Computed values

a single Ta adatom at a B step (with a triangular microfacet) of Ir(111) | r2SCAN+rVV10 (remark: the program warned about an electronic state) | nearest-neighbour distance to Ir at the foot of the step: 2.48 Å | Bader charge at the step's foot: 1.41 e | magnitude of the Hirshfeld spin moment at the step's foot: 0.00 μB